1. third transition state in the aqueous cleavage of the Al-N bond of Al(OH)2(H2O)-NHAl(OH)2(H2O) (a cluster model of AlN) by oxalic acid, 3 further explicit waters, etchant at 1 mol/L, a path on which the metal first binds the new group; at this point: Al-N breaks: ωB97M-V/SMD//B3LYP-D4 WBI(Al–N_leaving) 0.07, intrinsic atomic orbital partial charge on the central aluminum atom 1.51 e, leaving-nitrogen IAO charge -1.09 e